Calculated properties

r²SCAN run on Tb2Cu(SO4)2(TeO3)2 in P-1 finished: hole mass (at 11° from b) = 45 m_e
r²SCAN+rVV10 run on barium copper neptunium sulfide (Ba2CuNpS5) in Cmc2_1 finished: hole mass (along a) = 1.5 m_e, hole mass (along c) = 3.3 m_e
r²SCAN run on Ca2MgAl2Si3O12 in P1 finished: hole mass (at 2° from [111]) = 6.8 m_e, hole mass (at 13° from [1−10]) = 18 m_e, hole mass (at 9° from [10−1]) = 36 m_e
r²SCAN+rVV10 run on ordered AgTe0.5SeS0.5 in Cc finished: hole mass (at 3° from [101]) = 0.32 m_e, hole mass (along b) = 0.77 m_e, hole mass (along [10−1]) = 0.94 m_e
r²SCAN run on sodium dichromate(VI) (Na2Cr2O7) in P-1 finished: hole mass (at 12° from [01−1]) = 11 m_e, hole mass (at 7° from [111]) = 16 m_e, hole mass (at 16° from [1−10]) = 29 m_e
r²SCAN run on samarium terbium nitride (Sm3Tb5N8) in R-3m finished: hole mass (in the ab plane) = 0.45 m_e, hole mass (along c) = 0.47 m_e
r²SCAN+rVV10 run on YS2Br2 in P-1 finished: hole mass (at 20° from c) = 16 m_e, hole mass (at 18° from [110]) = 29 m_e, hole mass (at 28° from [1−10]) = 41 m_e
r²SCAN run on ordered Cs0.5Na0.5GaH4 in R-3 finished: hole mass (in the ab plane) = 3.0 m_e, hole mass (along c) = 3.7 m_e
r²SCAN run on Mg2O(SO4) in C2/m finished: hole mass (at 2° from a) = 2.4 m_e, hole mass (along b) = 12 m_e, hole mass (at 2° from the normal to the ab plane) = 44 m_e
r²SCAN run on praseodymium indate perovskite finished: hole mass (along a) = 0.73 m_e, hole mass (along c) = 1.4 m_e, hole mass (along b) = 4.1 m_e
r²SCAN run on SrZr(BO3)2 in R-3 finished: hole mass (in the ab plane) = 1.9 m_e, hole mass (along c) = 4.4 m_e
r²SCAN+rVV10 run on Rb2AsCl3F2 in P-1 finished: hole mass (at 7° from a) = 2.7 m_e, hole mass (at 7° from the normal to the ac plane) = 2.9 m_e
r²SCAN+rVV10 run on silicon ditelluride (SiTe2) in Ibam finished: hole mass (along b) = 0.74 m_e, hole mass (along c) = 0.86 m_e, hole mass (along a) = 1.2 m_e
r²SCAN+rVV10 run on TlBaTeBr in R-3m finished: hole mass (in the ab plane) = 3.6 m_e, hole mass (along c) = 3.0 m_e
r²SCAN+rVV10 run on OsHBrCl6 in P1 finished: hole mass (along c) = 1.1 m_e, hole mass (at 6° from the normal to the ac plane) = 23 m_e
r²SCAN run on Nd3ReO7 in Cmcm finished: hole mass (along c) = 1.6 m_e, hole mass (along a) = 7.5 m_e, hole mass (along b) = 10 m_e
r²SCAN+U run on Co3Sn(PO4)4 in Pm finished: hole mass (along a) = 5.2 m_e, hole mass (along b) = 6.2 m_e
r²SCAN run on rubidium strontium bismuth oxide (Rb3Sr2BiO6) in C2/m finished: hole mass (at 7° from a) = 3.3 m_e, hole mass (along b) = 5.4 m_e, hole mass (at 7° from the normal to the ab plane) = 6.7 m_e
r²SCAN+rVV10 run on C22H18N4O6 in P-1 finished: hole mass (at 14° from [011]) = 3.6 m_e, hole mass (at 24° from [11−1]) = 6.5 m_e, hole mass (at 35° from [101]) = 11 m_e
r²SCAN run on Cs3PdH7 in P4/mbm finished: hole mass (in the ab plane) = 0.84 m_e, hole mass (along c) = 0.79 m_e
r²SCAN+rVV10 run on FrNaPo in P4/nmm finished: hole mass (in the ab plane) = 1.0 m_e, hole mass (along c) = 3.0 m_e
r²SCAN run on Rb2Tl4O7 in P-31m finished: hole mass (in the ab plane) = 2.4 m_e, hole mass (along c) = 5.3 m_e
r²SCAN+rVV10 run on C24H12B2N4O4 in P-1 finished: hole mass (at 18° from [110]) = 6.9 m_e, hole mass (at 13° from [1−11]) = 24 m_e, hole mass (at 10° from [1−1−1]) = 44 m_e
r²SCAN+rVV10 run on ice XI (dihydrogen monoxide) finished: hole mass (along c) = 11 m_e, hole mass (along b) = 15 m_e, hole mass (along a) = 18 m_e
r²SCAN+rVV10 run on RbKSiS3 in C2/m finished: hole mass (at 16° from [101]) = 3.9 m_e, hole mass (along b) = 4.0 m_e, hole mass (at 6° from [10−1]) = 6.1 m_e
r²SCAN+rVV10 run on ordered NaHg0.5Zn0.5Br3 in R32 finished: hole mass (in the ab plane) = 1.1 m_e, hole mass (along c) = 40 m_e
r²SCAN+rVV10 run on HgGaAlSe2S2 in C2 finished: hole mass (at 6° from c) = 0.46 m_e, hole mass (along b) = 0.93 m_e, hole mass (at 6° from the normal to the bc plane) = 0.96 m_e
r²SCAN+rVV10 run on C4H10Cl4S2Te in P2_1 finished: hole mass (along b) = 2.2 m_e, hole mass (at 4° from [10−1]) = 3.6 m_e, hole mass (along [101]) = 14 m_e
r²SCAN+rVV10 run on C11H12O5 in Cc finished: hole mass (at 18° from the normal to the ab plane) = 5.9 m_e, hole mass (at 18° from a) = 21 m_e
r²SCAN+rVV10 run on C12H18N4O6U in P-1 finished: hole mass (along a) = 6.0 m_e, hole mass (at 13° from [01−1]) = 24 m_e
r²SCAN run on nickel plutonium oxide (NiPu2O8) in C2/m finished: hole mass (at 19° from a) = 2.0 m_e, hole mass (along b) = 2.1 m_e, hole mass (at 19° from the normal to the ab plane) = 6.6 m_e
r²SCAN run on silver aluminium oxide (AgAlO2) in I-42d finished: hole mass (in the ab plane) = 2.1 m_e